{"formula": "bare tungsten(110) versus amorphous SiO2, OH coverage 4.1 nm⁻²", "case": "initial uptake of Hf(NO3)4 after the inhibitor (dimethylamino)trimethylsilane (100 Pa; a full layer wherever it stays), at 10 Pa precursor", "xc": "transition-state theory on r²SCAN+rVV10 (no better than guessing on published processes)", "remark": "this method missed its lab check on sticking probabilities; first steps on ideal surfaces, not a film's selectivity; one patch of a glass that a learned potential made; the slab has a lower form; this approach missed its lab check on selectivity; uptake on SiO2 may be too high; uptake on W(110) may be too high", "log10 of the relative uptake rate on W(110) versus SiO2 at 150 °C": 21.2, "log10 of the relative uptake rate on W(110) versus SiO2 at 250 °C": 18.4}